Simulation summary

* SrCoSi (space group P4/nmm, #129): GGA-PBEsol resistivity at 300 K 19.1 μΩ cm
* HfW3B4 (space group Pmm2): GGA-PBEsol resistivity at 300 K 20.9 μΩ cm
* TiV2Ru (space group F-43m, #216): r²SCAN resistivity at 300 K 15.2 μΩ cm
* ZrGe (zirconium monogermanide) (space group Cmcm, #63): GGA-PBEsol resistivity at 300 K 20.5 μΩ cm [experiment: ZrGe (Pnma): resistivity = 61.8 μΩ cm (298 K)]
* PtNi3Al4 (space group Cmmm, #65): GGA-PBEsol resistivity at 300 K 10.3 μΩ cm
* W3Nb (space group Pm-3n, #223): r²SCAN resistivity at 300 K 42.7 μΩ cm
* Ti2NbB2 (space group P4/mbm, #127): r²SCAN resistivity at 300 K 27.9 μΩ cm
* Lu3Zr2N4 (space group P-3m1, #164): GGA-PBEsol resistivity at 300 K 46.4 μΩ cm